DFT results

the reaction CH3CH(CH3)O* → CH3C(CH3)O* + H* on Si/Ti-terminated Ti5Si3(0001) by rev-vdW-DF2 (remark: not checked against measurements; the program warned about an electronic state) -> reaction energy at infinite separation of the adsorbed species -0.48 eV
splitting of Ir(CO)2* into co-products Ir(CO)* and CO* on the (100) face of iridium by RPBE//rev-vdW-DF2 (remark: this method puts whole depositions too far uphill) -> reaction energy at infinite separation of the adsorbed species -0.19 eV
a-AlN, reaction Al-N + CH3OH → Al-OCH3 + H-N of one molecule with one Al-N bond, a single bond of length 1.86 Å selected for low TS energy, target Al bound to 4 N, departing N bound to 4 Al at 86°, 107° and 162° from the bond by rev-vdW-DF2 on r2SCAN+rVV10 geometries (remark: the same calculation in r2SCAN+rVV10 missed its lab check on reaction energies; a learned potential made the glass; other bonds change too; the search is unsure in glasses with a metal; the molecule falls apart with no barrier; the attacked bond doesn't fully break) -> E(product) − E(empty glass) − E(free molecule) 1.88 eV
reaction Al(dmap)(CH3)2* → Al(CH3)2* + dmap* on Al/Cu-terminated η2-CuAl(001) (axes b < c < a), dmap: 1-dimethylamino-2-propoxide by r2SCAN+rVV10//rev-vdW-DF2 (remark: this method puts whole depositions too far uphill) -> reaction energy at infinite separation of the adsorbed species 0.51 eV
hydroxylated bixbyite In2O3(111) surface with a bridging OH density of 3.4 nm⁻², reaction OH* + H2S → SH* + H2O (surface group's replacement), surface supercell of 1.78 nm² by rev-vdW-DF2//r2SCAN+rVV10 (remark: not checked against measurements; the product isn't quite the equation's) -> reaction energy from separated reactants to separated products -0.57 eV, reaction energy to the adsorbed product state, referenced to the separated reactants, before desorption -0.89 eV, desorption energy of the gaseous product 0.32 eV
OH-covered a-SiO2 with 4.1 OH nm⁻², reaction O-H* + O-Mn(C5H5)* → (O)2Mn* + CpH (later ligand exchange; following O-H* + MnCp2 → O-Mn(C5H5)* + CpH; the grafted Mn is bonded to one O and one OH of the surface), surface supercell of 1.45 nm² by ωB97M-V//r2SCAN+rVV10 (remark: not checked against measurements; one patch of a glass that a learned potential made) -> energy of reaction to the separated products 1.40 eV, energy change of reaction up to the adsorbed products 0.11 eV, desorption energy of the gaseous product 1.30 eV
dissociation of adsorbed CH3CHCH into adsorbed CH2CHCH and H on Ni/Si-terminated NiSi(010) (b < a < c setting) by rev-vdW-DF2 (remark: not checked against measurements) -> reaction energy at infinite separation of the adsorbed species -0.14 eV
Ge(110) whose top-layer Ge atoms each carry one F, etch step (*Ge)(*GeF)GeF2 + Cl2(g) → (*Ge)GeClF2 + *GeClF (Cl2 breaking the Ge-Ge chain bond; once the site has reacted with 1 F2), cell area 1.36 nm² by HSE06-D3(BJ)//r2SCAN+rVV10 (remark: not checked against measurements) -> ΔE from the separated reactants to the product -2.57 eV
SiHBr3* → SiHBr2* + Br* on Si-terminated HfSi(210) (b < c < a) by optB88-vdW//rev-vdW-DF2 (remark: not checked against measurements) -> reaction energy at infinite separation of the adsorbed species -1.06 eV
Pd(111) with its terrace covered by 3.8 F per nm², etch step *PdF + *F → PdF2(g) (the Pd is an adatom, and takes F from the terrace), cell area 1.05 nm² by r2SCAN+rVV10 (remark: not checked against measurements; r2SCAN+rVV10's magnetism here may be an artefact; the open-shell product is less sure) -> E_rxn to the isolated products 2.57 eV, product desorption energy 3.34 eV, desorption energy of the gaseous product from its lowest adsorbed form found 3.49 eV
elementary step NH3* → NH2* + H* on RuSi(110) (CsCl structure, Ru/Si termination) precovered with 6.2 N nm⁻², A = 0.97 nm² by r2SCAN+rVV10//rev-vdW-DF2 (remark: not checked against measurements; the surface itself rearranges; an adsorbed state may be short-lived) -> reaction energy at infinite separation of the adsorbed species 0.66 eV
scission of Si3H8* into SiH3SiH2* and SiH3* on Si-terminated WSi2 (112) in its tetragonal form, precovered with 12.9 O atoms per nm², A = 1.24 nm² by optB88-vdW//rev-vdW-DF2 (remark: not checked against measurements; the surface itself rearranges; it may split as it lands; may include a further rebuilding of the surface) -> reaction energy at infinite separation of the adsorbed species -0.02 eV